Calculated properties

Mo(CO)6 adsorbed on bare monoclinic HfO2(-111), coverage 0.76 per nm², intact; RPA+rSE@PBEsol//r²SCAN+rVV10 (remark: not checked against measurements); electronic adsorption energy ΔE$_{ads}$, exothermic negative: -1.33 eV
(benzene)(1,3-cyclohexadiene)ruthenium adsorbed on dried amorphous SiO2, with strained, exposed Si and 1.4 free OH per nm², molecular adsorbate, areal density 0.69 nm⁻²; HSE06-D3//r²SCAN+rVV10 (remark: the same calculation in r2SCAN+rVV10 missed its lab check; one small patch, and a learned potential made the glass; the surface is metastable, as it has a lower form); electronic adsorption energy ΔE$_{ads}$, exothermic negative: -1.18 eV
thiophene adsorbed on a free monolayer of MoS2, molecular adsorbate, areal density 0.72 nm⁻²; HSE06-D3//r²SCAN+rVV10 (remark: not checked against measurements); electronic adsorption energy ΔE$_{ads}$, exothermic negative: -0.66 eV
adsorbed NH$_{3}$ on amorphous Al$_{2}$O$_{3}$ at an OH coverage of 7.2 groups per nm², molecular adsorbate, areal density 0.90 nm⁻²; RPA+rSE@PBEsol//r²SCAN+rVV10 (remark: not checked against measurements; one small patch, and a learned potential made the glass; the surface is metastable, as it has a lower form); electronic adsorption energy ΔE$_{ads}$, exothermic negative: -1.21 eV
MoCl$_{5}$ on Si(111) terminated by one CH$_{3}$ group per surface Si atom, molecular adsorbate, areal density 0.87 nm⁻²; HSE06-D3//r²SCAN+rVV10 (remark: not checked against measurements; the program warned about an electronic state; the gap nearly closes, so it's sensitive to the cell and method); electronic adsorption energy ΔE$_{ads}$, exothermic negative: -0.80 eV
InMe3 adsorbed on TiN(111), with a full layer of NH in the places of the next N, coverage 1.08 per nm², intact; rev-vdW-DF2 (remark: not checked against measurements; an idealized termination); electronic adsorption energy ΔE$_{ads}$, exothermic negative: -0.56 eV
AlCl₃ adsorbed on the clean anatase TiO₂(101) surface, adsorbed as the whole molecule, 0.86 per square nanometre; ωB97M-V//r²SCAN+rVV10 (remark: not checked against measurements; counts from the monomer, though the vapour can be largely dimers); electronic adsorption energy ΔE$_{ads}$, exothermic negative: -2.73 eV
In(NMe2)3 adsorbed on amorphous InGaZnO4 with 6.9 OH per nm², molecular adsorbate, areal density 0.86 nm⁻²; HSE06-D3//r²SCAN+rVV10 (remark: not checked against measurements; one small patch, and a learned potential made the glass; counts from the monomer, though the vapour can be largely dimers; the surface is metastable, as it has a lower form); electronic adsorption energy ΔE$_{ads}$, exothermic negative: -3.16 eV
HNMe2 adsorbed on bare GaN(10-10), molecular adsorbate, areal density 1.01 nm⁻²; RPBE-D3//r²SCAN+rVV10 (remark: not checked against measurements); electronic adsorption energy ΔE$_{ads}$, exothermic negative: -1.76 eV
MoCl4 adsorbed on Mo(110) precovered with 23.2 B per nm², 1.12 nm² cell; rev-vdW-DF2 (remark: this method missed its lab check on clean surfaces; an adsorbed state may be short-lived); adsorbate binding energy (negative = attractive): -3.87 eV
cyclo-C(CH$_{2}$CH$_{3}$)CH$_{2}$CH$_{2}$CH$_{2}$CH adsorption structure on Ir(111); rev-vdW-DF2 (remark: this method missed its lab check); adsorbate binding energy (negative = attractive): -1.49 eV; formation energy w.r.t. CH$_{4}$(g) + H$_{2}$(g): 4.39 eV
SiCl4 adsorbed on amorphous Si2N2O with 1.7 NH2, 3.4 OH and 3.4 NH per nm², coverage 0.85 per nm², intact; r²SCAN+rVV10 (remark: not checked against measurements; one small patch, and a learned potential made the glass; the surface is metastable, as it has a lower form); electronic adsorption energy ΔE$_{ads}$, exothermic negative: -0.44 eV